First-principles data

## Sn2Ni3Sb2 (space group P1), neutral Sb antisite on the Sn site (Sb_Sn) (6-fold site), 35-atom cell
DFT (PBEsol) results
electronic DOS in a window of about ±0.4 eV centered on the Fermi energy: 0.436 states/eV per atom

## Rh5Sc2B2Ge (space group P4/mbm), Ti dopant on a Sc site (Ti_Sc), 1 in 8
r2SCAN meta-GGA results
cell parameter a: 9.112 Å
cell parameter along the c axis: 3.149 Å
average distance from the dopant site to its 17 nearest neighbors: 2.895 Å
change in average atomic volume: -0.490 %

## NiRb2H4, (100)-oriented slab, about 9 Å thick (on the ordered crystal's own axes)
HSE12 results
E_vac − E_CBM: 1.66 eV

## AgCu3Al6 (space group P3m1), Pd substituting for Cu (site 1 of 3), 1 in 12
MS-B86bl results
electronic DOS in a window of about ±0.4 eV centered on the Fermi energy: 0.262 states/eV per atom

## Ga3Co13 (space group Amm2), Si dopant on a Ga site (Si_Ga) (next to 11 Co and 1 Ga), 1 in 6
DFT (PBEsol) results
cell parameter a: 7.193 Å
b lattice parameter: 6.659 Å
cell parameter along the c axis: 7.200 Å
average distance from the dopant site to its 12 nearest neighbors: 2.474 Å
change in average atomic volume: -0.824 %

## AlPtCoMn (space group F-43m)
SevenNet-0 (machine-learned potential) results
volume: 13.5 A^3/atom

## In4MnMgSe5S3 (space group P1)
SCAN+rVV10 results
remark: doubtful: it includes the strain energy of another functional's geometry
formation enthalpy: -0.82 eV atom⁻¹

## Hf3TiS3Se5 (space group Pm), sheet, 2 layers
HSE06+D3(BJ) results
computed Eg (direct): 0.962 eV
hole eff. mass (directional harmonic avg.): 0.193 m₀